Calculated properties

* KLaHfSnO6 [F-43m]: HSE06@PBE (remark: doubtful) theoretical smallest direct gap 6.955 eV
* WMoTe4, sheet: DFT-PBE energy of formation -0.19 eV per atom
* NbTa3O10 [Pm, no. 6], -3.6% (001) biaxial strain: DFT-PBEsol lattice constant a 6.557 Å, lattice constant b 3.722 Å, lattice constant c 7.736 Å, density 7.086 g/cm³, mean distance to the nearest neighbour 1.903 Å, shortest distance from O to its first shell of neighbours 1.869 Å
* GaB2P3 [I-4m2, no. 119]: DFT (LDA) (remark: doubtful: the gap is so narrow that the bands may be inverted) hole mass (harmonic mean over directions) 0.247 m_e
* NiCo6Ru [Pm, no. 6]: TPSS (remark: doubtful: it includes the strain energy of another functional's geometry) energy of formation 0.09 eV per atom
* CdNa6Br8 [Fm-3m, no. 225], at the lattice parameters of Na6CdCl8: PBE+D3 (remark: doubtful) hole mass (harmonic mean over directions) 1.614 m_e
* HfCrN2 [P-6m2]: PET-OMat-S (machine-learned potential) shear modulus (Hill average) 153.4 GPa, Young's modulus (Hill average) 390.6 GPa, elastic constant C11 427.7 GPa, elastic constant C12 161.4 GPa, elastic constant C13 192.8 GPa, elastic constant C33 720.0 GPa
* CdMgSe2 [R3m, no. 160], +1% (10-10) biaxial strain: DFT-r2SCAN energy relative to the unstrained cell 1.238 meV/atom, mean in-plane stress, positive in tension 0.717 GPa
* Sn4S7Se [P3m1], +4.5% uniaxial strain along [0001]: r²SCAN+D3(BJ) mean electron mass 0.40 electron masses
* W4VN5 [P-6m2, no. 187], -0.75% (0001) biaxial strain: DFT-PBE strain normal to the (0001) plane 0.510 %
* Hg3SSe2 [I-4m2, no. 119]: DFT-PBE theoretical band gap 0.00 eV
* GeSc2Se2Te2, sheet: rVV10 (remark: doubtful) electron affinity 5.84 eV
* brucite-type H2CdO2: rev-vdW-DF2 energy of formation -1.11 eV per atom [expt.: formation enthalpy -560.7 kJ/mol (298 K, precipitate)]
* TaNbRu2 [P4/mmm], +1.5% biaxial strain in the (001) plane: PET-OMAD-S (machine-learned potential) volume 15.7 Å³ per atom
* Sc4GaN5 [Immm]: DFT-PBEsol bulk modulus 213 GPa
* Y2GeHfO7 [Cm, no. 8]: MACE-MPA-0 (machine-learned potential) volume 15.5 Å³ per atom
* In7NP3As3 [Imm2, no. 44]: SevenNet-l3i5+D3(BJ) (machine-learned potential) bulk modulus 66 GPa
* Al2Ga3N5 [R3m, no. 160], -0.75% (0001) biaxial strain: PET-OMat-S (machine-learned potential) energy relative to the unstrained cell 1.752 meV/atom, mean in-plane stress, positive in tension -3.352 GPa
* InF3 [P-3m1, no. 164], under an applied pressure of 12 GPa: DFT-PBEsol (remark: without LO-TO splitting) top optical phonon 629 cm⁻¹
* ZnBeS2 [R3m, no. 160]: AM05 mean electron mass 0.38 electron masses
* Ti2AlLiO6 [Pmm2, no. 25], under an applied pressure of 9 GPa: DFT-PBE (remark: doubtful) mean electron mass 3.84 electron masses
* CoMoTi [Ima2, no. 46]: PW91 theoretical band gap 0.00 eV
* B6N5Sb [Amm2]: SevenNet-0 (machine-learned potential) (remark: doubtful: it includes the strain energy of another functional's geometry) energy of formation -0.25 eV per atom
* TiHfZr2O8 [P1, no. 1]: TPSS volume 11.3 Å³ per atom